DFT results

A (110) slab of HgTl (~11 Å thick) was studied in HSE03 (remark: doubtful), where its workfunction equals 3.77 eV.

a V2Pd3(100) slab in #63 (film 13.5 angstroms in thickness) was studied in PBEsol, where its workfunction equals 4.60 eV.

A (110) slab of Zr3RhN (thickness ≈ 9 Å, indices referred to the ordered cell) was studied in r2SCAN, where its workfunction equals 3.29 eV.

Within PBEsol, the (010) surface of TiMn2Pt3 in Cmmm (17.7 Å film) (remark: not the ground state) is found to have a workfunction of 4.65 eV.

The (010) surface of MnAlSi in Pnma (7.6 Å film) was studied in PBEsol, where its workfunction equals 4.35 eV.

Within r2SCAN, a ZrTiSiGe(010) slab in #6 (film 12.9 angstroms in thickness) is found to have a workfunction of 3.72 eV.

Within r2SCAN+SOC, the (100) surface of SrRhGe3 in I4mm (8.8 Å film) is found to have a workfunction of 3.78 eV.

Within HSE06, a (001) film of Fe2Pt (about 11 Å thick) is found to have a workfunction of 4.59 eV.

Within HSE12s, a MgTi5N6(010) slab in #12 (film 8.9 angstroms in thickness) is found to have a workfunction of 3.13 eV.

a Mg2Rh3Si(010) slab in #65 (film 12.7 angstroms in thickness) was studied in PBEsol, where its workfunction equals 4.51 eV.

A (11-20) slab of Ge4C (~7 Å thick ({110} of the parent cubic lattice), outermost Ge replaced by Sn) was studied in GAM, where its workfunction equals 4.13 eV.

an YScInAl(110) slab in #216 (film 7.5 angstroms in thickness) was studied in r2SCAN, where its workfunction equals 3.85 eV.

A (110) slab of Ta4Rh (roughly 10 Å in thickness, corresponding to a {310} face of the cubic parent) was studied in r2SCAN, where its workfunction equals 4.06 eV.

a Nb2Co3Sn(10-10) slab in #194 (film 8.6 angstroms in thickness) was studied in HSE06, where its workfunction equals 4.19 eV.

Within LDA, a HfMn2P2(100) slab in #139 (film 5.7 angstroms in thickness) (remark: doubtful) is found to have a workfunction of 4.74 eV.

Within optB88-vdW, the (110) surface of MgAu8Ga2 in C2/m (7.7 Å film) is found to have a workfunction of 5.23 eV.

a NbCu2(100) slab in #139 (film 8.1 angstroms in thickness) was studied in r2SCAN+SOC, where its workfunction equals 4.28 eV.

The (10-10) surface of Y3Bi2S in P-3m1 (14.6 Å film) was studied in r2SCAN+SOC, where its workfunction equals 3.34 eV.

A (001) film of ThC (about 8 Å thick, with Y for the outermost Th) was studied in r2SCAN, where its workfunction equals 2.61 eV.

Within r2SCAN, a (110) film of Ba3Ga2 (about 12 Å thick, with Ca for the outermost Ba) is found to have a workfunction of 2.47 eV.

Within SOGGA, a MgPdGa(10-10) slab in #189 (film 21.3 angstroms in thickness) is found to have a workfunction of 4.26 eV.

a tetragonal CePdAl3(100) slab (film 6.4 angstroms in thickness) was studied in HSE06, where its workfunction equals 3.92 eV.

The (10-11) surface of Rh3In4 in R-3m (11.5 Å film) was studied in r2SCAN+SOC, where its workfunction equals 4.19 eV.

Within HSE06, the (001) surface of CaPtGe in P21/c (13.9 Å film) is found to have a workfunction of 3.78 eV.

Within r2SCAN, an ordered W0.5Mo0.5Al(110) slab in #99 (film 4.6 angstroms in thickness) is found to have a workfunction of 4.49 eV.

a Zr3NbGa2C2(11-20) slab in #156 (film 6.5 angstroms in thickness) was studied in r2SCAN+D3(BJ)+SOC, where its workfunction equals 3.00 eV.

a VWAsP(010) slab in #31 (film 11.4 angstroms in thickness) was studied in r2SCAN+SOC, where its workfunction equals 4.86 eV.

Within vdW-DF3-opt1, a (110) film of MgAuIn (about 9 Å thick, with Ag for the outermost Au) is found to have a workfunction of 4.23 eV.

a Mn2Ge(10-10) slab in #194 (film 14.2 angstroms in thickness) was studied in r2SCAN (remark: doubtful), where its workfunction equals 4.30 eV.

a Pt4Cu(110) slab in #87 (film 12.9 angstroms in thickness) was studied in r2SCAN+rVV10, where its workfunction equals 5.42 eV.

a V4ZnAlC2(11-20) slab in #187 (film 7.2 angstroms in thickness) was studied in PBEsol, where its workfunction equals 3.79 eV.

a Zn3Al(110) slab in #123 (film 11.8 angstroms in thickness) was studied in LDA, where its workfunction equals 4.69 eV.